DFT results

When NiCp(NO) adsorbed on Ni/Si-terminated NiSi(111) precovered with 5.2 Cl per nm² (surface cell area 1.16 nm²) is calculated with rev-vdW-DF2 (remark: the layer rearranges into a higher form than its reference, and a lower one may exist; the search may have missed a lower arrangement of the layer), the Ni–N bond length in the adsorbate is 1.95 Å and the N–O bond length in the adsorbate is 1.45 Å.